Relaxed structures from a DFT study of an ordered alloy with Au on 1 of 16 W sites in W (Im-3m); neutral W15Au cell of symmetry Pm-3m, in tension along [100]

They can include metastable forms, forms that only their symmetry keeps from distorting, and reference structures, such as a clean host or a free molecule. Many lattices were held, and may come from another functional.

The crystal with its guest (W15Au), relaxed in r2SCAN with the lattice free:
{"group": "Pm-3m", "cell": {"a": 6.348}, "sites": [["Au", "1a", 0, 0, 0], ["W", "1b", 0.5, 0.5, 0.5], ["W", "3c", 0, 0.5, 0.5], ["W", "3d", 0, 0, 0.5], ["W", "8g", 0.2531, 0.2531, 0.2531]]}

The crystal with its guest (W15Au), relaxed in r2SCAN with its tensile strain held at 1% and its other strains free:
{"group": "P4/mmm", "cell": {"a": 6.328, "c": 6.411}, "sites": [["Au", "1a", 0, 0, 0], ["W", "1b", 0, 0, 0.5], ["W", "1c", 0.5, 0.5, 0], ["W", "1d", 0.5, 0.5, 0.5], ["W", "2e", 0, 0.5, 0.5], ["W", "2f", 0, 0.5, 0], ["W", "8r", 0.253, 0.253, 0.2535]]}

The crystal with its guest (W15Au), relaxed in r2SCAN with its tensile strain held at 2.5% and its other strains free:
{"group": "P4/mmm", "cell": {"a": 6.299, "c": 6.507}, "sites": [["Au", "1a", 0, 0, 0], ["W", "1b", 0, 0, 0.5], ["W", "1c", 0.5, 0.5, 0], ["W", "1d", 0.5, 0.5, 0.5], ["W", "2e", 0, 0.5, 0.5], ["W", "2f", 0, 0.5, 0], ["W", "8r", 0.2527, 0.2527, 0.254]]}

The crystal with its guest (W15Au), relaxed in r2SCAN with its tensile strain held at 5% and its other strains free:
{"group": "P4/mmm", "cell": {"a": 6.25, "c": 6.665}, "sites": [["Au", "1a", 0, 0, 0], ["W", "1b", 0, 0, 0.5], ["W", "1c", 0.5, 0.5, 0], ["W", "1d", 0.5, 0.5, 0.5], ["W", "2e", 0, 0.5, 0.5], ["W", "2f", 0, 0.5, 0], ["W", "8r", 0.2522, 0.2522, 0.2551]]}

The crystal with its guest (W15Au), relaxed in r2SCAN with its tensile strain held at 7.5% and its other strains free:
{"group": "P4/mmm", "cell": {"a": 6.2, "c": 6.824}, "sites": [["Au", "1a", 0, 0, 0], ["W", "1b", 0, 0, 0.5], ["W", "1c", 0.5, 0.5, 0], ["W", "1d", 0.5, 0.5, 0.5], ["W", "2e", 0, 0.5, 0.5], ["W", "2f", 0, 0.5, 0], ["W", "8r", 0.2516, 0.2516, 0.2563]]}

The crystal with its guest (W15Au), relaxed in r2SCAN with its tensile strain held at 10% and its other strains free:
{"group": "P4/mmm", "cell": {"a": 6.144, "c": 6.983}, "sites": [["Au", "1a", 0, 0, 0], ["W", "1b", 0, 0, 0.5], ["W", "1c", 0.5, 0.5, 0], ["W", "1d", 0.5, 0.5, 0.5], ["W", "2e", 0, 0.5, 0.5], ["W", "2f", 0, 0.5, 0], ["W", "8r", 0.2508, 0.2508, 0.2576]]}

The crystal with its guest (W15Au), relaxed in r2SCAN with its tensile strain held at 12.5% and its other strains free:
{"group": "P4/mmm", "cell": {"a": 6.086, "c": 7.141}, "sites": [["Au", "1a", 0, 0, 0], ["W", "1b", 0, 0, 0.5], ["W", "1c", 0.5, 0.5, 0], ["W", "1d", 0.5, 0.5, 0.5], ["W", "2e", 0, 0.5, 0.5], ["W", "2f", 0, 0.5, 0], ["W", "8r", 0.25, 0.25, 0.2589]]}

The crystal with its guest (W15Au), relaxed in r2SCAN with its tensile strain held at 15% and its other strains free:
{"group": "P4/mmm", "cell": {"a": 6.026, "c": 7.3}, "sites": [["Au", "1a", 0, 0, 0], ["W", "1b", 0, 0, 0.5], ["W", "1c", 0.5, 0.5, 0], ["W", "1d", 0.5, 0.5, 0.5], ["W", "2e", 0, 0.5, 0.5], ["W", "2f", 0, 0.5, 0], ["W", "8r", 0.2495, 0.2495, 0.2592]]}

The crystal with its guest (W15Au), relaxed in r2SCAN with its tensile strain held at 17.5% and its other strains free:
{"group": "P4/mmm", "cell": {"a": 5.966, "c": 7.459}, "sites": [["Au", "1a", 0, 0, 0], ["W", "1b", 0, 0, 0.5], ["W", "1c", 0.5, 0.5, 0], ["W", "1d", 0.5, 0.5, 0.5], ["W", "2e", 0, 0.5, 0.5], ["W", "2f", 0, 0.5, 0], ["W", "8r", 0.2493, 0.2493, 0.2587]]}

The crystal with its guest (W15Au), relaxed in r2SCAN with its tensile strain held at 20% and its other strains free:
{"group": "P4/mmm", "cell": {"a": 5.883, "c": 7.617}, "sites": [["Au", "1a", 0, 0, 0], ["W", "1b", 0, 0, 0.5], ["W", "1c", 0.5, 0.5, 0], ["W", "1d", 0.5, 0.5, 0.5], ["W", "2e", 0, 0.5, 0.5], ["W", "2f", 0, 0.5, 0], ["W", "8r", 0.2492, 0.2492, 0.2533]]}

The crystal with its guest (W15Au), relaxed in r2SCAN with its tensile strain held at 18.75% and its other strains free:
{"group": "P4/mmm", "cell": {"a": 5.925, "c": 7.538}, "sites": [["Au", "1a", 0, 0, 0], ["W", "1b", 0, 0, 0.5], ["W", "1c", 0.5, 0.5, 0], ["W", "1d", 0.5, 0.5, 0.5], ["W", "2e", 0, 0.5, 0.5], ["W", "2f", 0, 0.5, 0], ["W", "8r", 0.2493, 0.2493, 0.2557]]}

The crystal with its guest (W15Au), relaxed in r2SCAN with its tensile strain held at 18.12% and its other strains free:
{"group": "P4/mmm", "cell": {"a": 5.947, "c": 7.498}, "sites": [["Au", "1a", 0, 0, 0], ["W", "1b", 0, 0, 0.5], ["W", "1c", 0.5, 0.5, 0], ["W", "1d", 0.5, 0.5, 0.5], ["W", "2e", 0, 0.5, 0.5], ["W", "2f", 0, 0.5, 0], ["W", "8r", 0.2492, 0.2492, 0.2573]]}

The crystal with its guest (W15Au), relaxed in r2SCAN with its tensile strain held at 16.34% and its other strains free:
{"group": "P4/mmm", "cell": {"a": 5.994, "c": 7.385}, "sites": [["Au", "1a", 0, 0, 0], ["W", "1b", 0, 0, 0.5], ["W", "1c", 0.5, 0.5, 0], ["W", "1d", 0.5, 0.5, 0.5], ["W", "2e", 0, 0.5, 0.5], ["W", "2f", 0, 0.5, 0], ["W", "8r", 0.2493, 0.2493, 0.259]]}

The crystal with its guest (W15Au), relaxed in PBEsol with the lattice free:
{"group": "Pm-3m", "cell": {"a": 6.321}, "sites": [["Au", "1a", 0, 0, 0], ["W", "1b", 0.5, 0.5, 0.5], ["W", "3c", 0, 0.5, 0.5], ["W", "3d", 0, 0, 0.5], ["W", "8g", 0.2534, 0.2534, 0.2534]]}

The crystal with its guest (W15Au), relaxed in PBEsol with its tensile strain held at 1% and its other strains free:
{"group": "P4/mmm", "cell": {"a": 6.301, "c": 6.384}, "sites": [["Au", "1a", 0, 0, 0], ["W", "1b", 0, 0, 0.5], ["W", "1c", 0.5, 0.5, 0], ["W", "1d", 0.5, 0.5, 0.5], ["W", "2e", 0, 0.5, 0.5], ["W", "2f", 0, 0.5, 0], ["W", "8r", 0.2532, 0.2532, 0.2537]]}

The crystal with its guest (W15Au), relaxed in PBEsol with its tensile strain held at 2.5% and its other strains free:
{"group": "P4/mmm", "cell": {"a": 6.27, "c": 6.479}, "sites": [["Au", "1a", 0, 0, 0], ["W", "1b", 0, 0, 0.5], ["W", "1c", 0.5, 0.5, 0], ["W", "1d", 0.5, 0.5, 0.5], ["W", "2e", 0, 0.5, 0.5], ["W", "2f", 0, 0.5, 0], ["W", "8r", 0.2529, 0.2529, 0.2543]]}

The crystal with its guest (W15Au), relaxed in PBEsol with its tensile strain held at 5% and its other strains free:
{"group": "P4/mmm", "cell": {"a": 6.22, "c": 6.637}, "sites": [["Au", "1a", 0, 0, 0], ["W", "1b", 0, 0, 0.5], ["W", "1c", 0.5, 0.5, 0], ["W", "1d", 0.5, 0.5, 0.5], ["W", "2e", 0, 0.5, 0.5], ["W", "2f", 0, 0.5, 0], ["W", "8r", 0.2524, 0.2524, 0.2553]]}

The crystal with its guest (W15Au), relaxed in PBEsol with its tensile strain held at 7.5% and its other strains free:
{"group": "P4/mmm", "cell": {"a": 6.168, "c": 6.795}, "sites": [["Au", "1a", 0, 0, 0], ["W", "1b", 0, 0, 0.5], ["W", "1c", 0.5, 0.5, 0], ["W", "1d", 0.5, 0.5, 0.5], ["W", "2e", 0, 0.5, 0.5], ["W", "2f", 0, 0.5, 0], ["W", "8r", 0.2517, 0.2517, 0.2564]]}

The crystal with its guest (W15Au), relaxed in PBEsol with its tensile strain held at 12.5% and its other strains free:
{"group": "P4/mmm", "cell": {"a": 6.05, "c": 7.111}, "sites": [["Au", "1a", 0, 0, 0], ["W", "1b", 0, 0, 0.5], ["W", "1c", 0.5, 0.5, 0], ["W", "1d", 0.5, 0.5, 0.5], ["W", "2e", 0, 0.5, 0.5], ["W", "2f", 0, 0.5, 0], ["W", "8r", 0.25, 0.25, 0.2587]]}

The crystal with its guest (W15Au), relaxed in PBEsol with its tensile strain held at 15% and its other strains free:
{"group": "P4/mmm", "cell": {"a": 5.989, "c": 7.269}, "sites": [["Au", "1a", 0, 0, 0], ["W", "1b", 0, 0, 0.5], ["W", "1c", 0.5, 0.5, 0], ["W", "1d", 0.5, 0.5, 0.5], ["W", "2e", 0, 0.5, 0.5], ["W", "2f", 0, 0.5, 0], ["W", "8r", 0.2496, 0.2496, 0.2586]]}

The crystal with its guest (W15Au), relaxed in PBEsol with its tensile strain held at 17.5% and its other strains free:
{"group": "P4/mmm", "cell": {"a": 5.92, "c": 7.427}, "sites": [["Au", "1a", 0, 0, 0], ["W", "1b", 0, 0, 0.5], ["W", "1c", 0.5, 0.5, 0], ["W", "1d", 0.5, 0.5, 0.5], ["W", "2e", 0, 0.5, 0.5], ["W", "2f", 0, 0.5, 0], ["W", "8r", 0.2496, 0.2496, 0.2561]]}

The crystal with its guest (W15Au), relaxed in PBEsol with its tensile strain held at 8.75% and its other strains free:
{"group": "P4/mmm", "cell": {"a": 6.141, "c": 6.874}, "sites": [["Au", "1a", 0, 0, 0], ["W", "1b", 0, 0, 0.5], ["W", "1c", 0.5, 0.5, 0], ["W", "1d", 0.5, 0.5, 0.5], ["W", "2e", 0, 0.5, 0.5], ["W", "2f", 0, 0.5, 0], ["W", "8r", 0.2513, 0.2513, 0.257]]}

The crystal with its guest (W15Au), relaxed in PBEsol with its tensile strain held at 11.15% and its other strains free:
{"group": "P4/mmm", "cell": {"a": 6.083, "c": 7.026}, "sites": [["Au", "1a", 0, 0, 0], ["W", "1b", 0, 0, 0.5], ["W", "1c", 0.5, 0.5, 0], ["W", "1d", 0.5, 0.5, 0.5], ["W", "2e", 0, 0.5, 0.5], ["W", "2f", 0, 0.5, 0], ["W", "8r", 0.2504, 0.2504, 0.2581]]}

The crystal with its guest (W15Au), relaxed in PBEsol with its tensile strain held at 10% and its other strains free:
{"group": "P4/mmm", "cell": {"a": 6.112, "c": 6.953}, "sites": [["Au", "1a", 0, 0, 0], ["W", "1b", 0, 0, 0.5], ["W", "1c", 0.5, 0.5, 0], ["W", "1d", 0.5, 0.5, 0.5], ["W", "2e", 0, 0.5, 0.5], ["W", "2f", 0, 0.5, 0], ["W", "8r", 0.2508, 0.2508, 0.2576]]}

The crystal with its guest (W15Au), relaxed in RPBE with the lattice free:
{"group": "Pm-3m", "cell": {"a": 6.408}, "sites": [["Au", "1a", 0, 0, 0], ["W", "1b", 0.5, 0.5, 0.5], ["W", "3c", 0, 0.5, 0.5], ["W", "3d", 0, 0, 0.5], ["W", "8g", 0.2533, 0.2533, 0.2533]]}

The crystal with its guest (W15Au), relaxed in RPBE with its tensile strain held at 1% and its other strains free:
{"group": "P4/mmm", "cell": {"a": 6.388, "c": 6.472}, "sites": [["Au", "1a", 0, 0, 0], ["W", "1b", 0, 0, 0.5], ["W", "1c", 0.5, 0.5, 0], ["W", "1d", 0.5, 0.5, 0.5], ["W", "2e", 0, 0.5, 0.5], ["W", "2f", 0, 0.5, 0], ["W", "8r", 0.2532, 0.2532, 0.2537]]}

The crystal with its guest (W15Au), relaxed in RPBE with its tensile strain held at 2.5% and its other strains free:
{"group": "P4/mmm", "cell": {"a": 6.357, "c": 6.568}, "sites": [["Au", "1a", 0, 0, 0], ["W", "1b", 0, 0, 0.5], ["W", "1c", 0.5, 0.5, 0], ["W", "1d", 0.5, 0.5, 0.5], ["W", "2e", 0, 0.5, 0.5], ["W", "2f", 0, 0.5, 0], ["W", "8r", 0.2529, 0.2529, 0.2543]]}

The crystal with its guest (W15Au), relaxed in RPBE with its tensile strain held at 5% and its other strains free:
{"group": "P4/mmm", "cell": {"a": 6.307, "c": 6.728}, "sites": [["Au", "1a", 0, 0, 0], ["W", "1b", 0, 0, 0.5], ["W", "1c", 0.5, 0.5, 0], ["W", "1d", 0.5, 0.5, 0.5], ["W", "2e", 0, 0.5, 0.5], ["W", "2f", 0, 0.5, 0], ["W", "8r", 0.2523, 0.2523, 0.2554]]}

The crystal with its guest (W15Au), relaxed in RPBE with its tensile strain held at 7.5% and its other strains free:
{"group": "P4/mmm", "cell": {"a": 6.255, "c": 6.889}, "sites": [["Au", "1a", 0, 0, 0], ["W", "1b", 0, 0, 0.5], ["W", "1c", 0.5, 0.5, 0], ["W", "1d", 0.5, 0.5, 0.5], ["W", "2e", 0, 0.5, 0.5], ["W", "2f", 0, 0.5, 0], ["W", "8r", 0.2517, 0.2517, 0.2566]]}

The crystal with its guest (W15Au), relaxed in RPBE with its tensile strain held at 10% and its other strains free:
{"group": "P4/mmm", "cell": {"a": 6.198, "c": 7.049}, "sites": [["Au", "1a", 0, 0, 0], ["W", "1b", 0, 0, 0.5], ["W", "1c", 0.5, 0.5, 0], ["W", "1d", 0.5, 0.5, 0.5], ["W", "2e", 0, 0.5, 0.5], ["W", "2f", 0, 0.5, 0], ["W", "8r", 0.2509, 0.2509, 0.258]]}

The crystal with its guest (W15Au), relaxed in RPBE with its tensile strain held at 12.5% and its other strains free:
{"group": "P4/mmm", "cell": {"a": 6.138, "c": 7.209}, "sites": [["Au", "1a", 0, 0, 0], ["W", "1b", 0, 0, 0.5], ["W", "1c", 0.5, 0.5, 0], ["W", "1d", 0.5, 0.5, 0.5], ["W", "2e", 0, 0.5, 0.5], ["W", "2f", 0, 0.5, 0], ["W", "8r", 0.2501, 0.2501, 0.2593]]}

The crystal with its guest (W15Au), relaxed in RPBE with its tensile strain held at 17.5% and its other strains free:
{"group": "P4/mmm", "cell": {"a": 6.012, "c": 7.529}, "sites": [["Au", "1a", 0, 0, 0], ["W", "1b", 0, 0, 0.5], ["W", "1c", 0.5, 0.5, 0], ["W", "1d", 0.5, 0.5, 0.5], ["W", "2e", 0, 0.5, 0.5], ["W", "2f", 0, 0.5, 0], ["W", "8r", 0.2496, 0.2496, 0.258]]}

The crystal with its guest (W15Au), relaxed in RPBE with its tensile strain held at 15% and its other strains free:
{"group": "P4/mmm", "cell": {"a": 6.076, "c": 7.369}, "sites": [["Au", "1a", 0, 0, 0], ["W", "1b", 0, 0, 0.5], ["W", "1c", 0.5, 0.5, 0], ["W", "1d", 0.5, 0.5, 0.5], ["W", "2e", 0, 0.5, 0.5], ["W", "2f", 0, 0.5, 0], ["W", "8r", 0.2497, 0.2497, 0.2595]]}
